crystal, space group, case, method, remark, result
ordered inverse spinel Zn2SnO4, #91, interstitial Ar (Ar_i), r2SCAN, -, Bader charge of the Ar atom (defect charge 0) -0.03 e
galena (PbS), #225, interstitial Ar (Ar_i), r²SCAN+rVV10, -, Bader charge of the Ar atom (defect charge 0) -0.09 e
Aurivillius-phase SrBi2Ta2O9, #36, interstitial Ar (Ar_i), r2SCAN, -, Bader charge of the Ar atom (defect charge 0) -0.03 e
C40 MoSi2, -, interstitial Ar (Ar_i), r2SCAN, "this charge state isn't settled; may be far off, from a poor partition", Bader charge of the Ar atom (defect charge +2) -0.42 e; Bader charge of the Ar atom (defect charge 0) -0.39 e; Bader charge of the Ar atom (defect charge -2) -0.35 e